First-principles data

## Pt₅S₃Se₅Te₂ [P3m1], at a pressure of 4 GPa
BEEF-vdW results
computed band gap: 0.00 eV

## CuGa₅O₈ [F4̄3m]
RPA@r2SCAN results
ΔEf: -1.90 eV atom⁻¹

## Ge5SSe3Te [R3m], +0.5% biaxial strain in the (0001) plane
r²SCAN results
computed min. direct gap: 0.725 eV

## Cd₅Se₃Te₂ [Imm2], +1.6% isotropic strain within the (010) plane
r²SCAN results
strain-induced change in total energy: 3.629 meV per atom
average in-plane normal stress (+ tensile, − compressive): 1.157 GPa

## Br₆CdRbSb [P312]
PBEsol results
average volume per atom: 37.4 Å^3/atom

## AgCu₂Ni₂Pd [Cmmm]
PBEsol+SOC results
net magnetic moment μ: 0.14 μ_B/atom

## Li2CuGaF6 [C2/m]
PBEsol+D3(BJ) results
lowest optical-branch frequency at the BZ center (negative for an imaginary mode): 51.82 cm^-1
average ε∞: 2.445
static refractive index n(0) averaged over directions: 1.564

## Al₂As₅Ga₂In [I4̄m2]
PBEsol+D3(BJ) results
ΔEf: -0.26 eV atom⁻¹

## BaPt2Au4 [I4/mmm]
r²SCAN results
ΔEf: -0.37 eV atom⁻¹

## AlCu₄Hf [F4̄3m]
HISS+SOC results
density of states within about 0.2 eV of the Fermi energy: 0.361 states/eV per atom

## Cu₂I₄Mn [I4̄2m], using the Cu₂CoI₄ cell parameters
PBEsol results
Γ-point frequency of the computational cell's topmost phonon branch: 202.5 cm^-1
largest on-site spin moment: 4.250 μB

## ScSbSe [P4/nmm], +4.5% uniaxial strain along [001], other dimensions held
MACE-MPA-0 (machine-learned potential) results
lowest optical-branch frequency at the BZ center (negative for an imaginary mode): 51.86 cm^-1

## lime (CaO), -3% isotropic strain within the (111) plane
PBEsol results
lowest optical-branch frequency at the BZ center (negative for an imaginary mode): 302.4 cm^-1

## BaCaAu2 [P4/mmm]
PBEsol results
elastic modulus C33: 79.34 GPa
elastic modulus C44: 17.95 GPa
directionally averaged bare plasma frequency: 4.806 eV
intraband plasma frequency ωp (E ∥ ab): 4.787 eV
Drude plasma frequency for light polarized along c: 4.845 eV
⟨ρλ⟩ (orientational average): 13.84 10⁻¹⁶ Ω m²

## Hg2BeSSe2 [P3m1]
PET-MAD-S 1.6 (machine-learned potential) results
lowest optical-branch frequency at the BZ center (negative for an imaginary mode): 11.48 cm^-1

## Cd₂SSe₄Zn₃ [R3m], -4.5% biaxial strain in (112̄0), no Poisson relaxation
HSE06 results
remark: without LO-TO splitting
highest-frequency Γ mode without LO–TO splitting: 352 cm^-1

## In2AlBAs4 [Amm2], +2.25% biaxial strain in the (001) plane
MACE-MPA-0+D3(BJ) (machine-learned potential) results
strain-induced change in total energy: 5.317 meV per atom
average in-plane normal stress (+ tensile, − compressive): 1.653 GPa

## CoTeI [Pmmn], +1.6% uniaxial strain along [100]
LDA results
lowest optical-branch frequency at the BZ center (negative for an imaginary mode): 56.00 cm^-1

## In2PSb [R3m]
PET-MAD-S 1.6 (machine-learned potential) results
elastic modulus C44: 21.46 GPa
Hill-averaged Poisson ratio: 0.301
empirical-model Hv: 3.597 GPa
speed of sound (longitudinal, polycrystalline): 3.980 km s⁻¹
S-wave velocity of the polycrystalline material: 2.125 km s⁻¹
Debye temperature from elastic constants: 227.2 K

## As₂S₂Se [R3̄m]
rev-vdW-DF2 results
ΔEf: -0.17 eV atom⁻¹

## MoAg [P21/m]
MS-PBEl results
remark: doubtful
⟨vF⟩: 4.870 10⁵ m/s

## SrCa3Pt6Zn2 [R3m]
PBEsol results
bulk elastic modulus: 123 GPa

## GeLaNRu₂Si [I4mm]
BEEF-vdW results
density of states within about 0.4 eV of the Fermi energy: 0.482 states/eV per atom

## GaOPSSe₂ [P1]
r²SCAN results
static dielectric constant κ: 7.8